Computed values

CHOH adsorbed on Ir(111) precovered with 3.1 acac per nm², 1.61 nm² cell, acac: acetylacetonate by rev-vdW-DF2 (remark: the layer rearranges into a lower form than its reference; the layer has a lower arrangement that the search missed; the search may have missed a lower arrangement of the layer) → total net Bader charge summed over the adsorbate atoms -0.15 e, adsorbate-induced work function change -0.07 eV, top harmonic vibrational frequency of the adsorbed species 3148 cm^-1